Calculated properties

[PBE0-D3(BJ)] gaseous Mg(acac)2(NHMe2), acac: acetylacetonato: permanent dipole moment = 2.37 D, E_HOMO = -6.20 eV, computed ε_LUMO − ε_HOMO = 5.46 eV, E_ZPVE = 843.3 kJ mol⁻¹, entropy at 298 K and standard pressure = 670 J/(mol K), harmonic wavenumber of the most intense infrared absorption = 1663 cm-1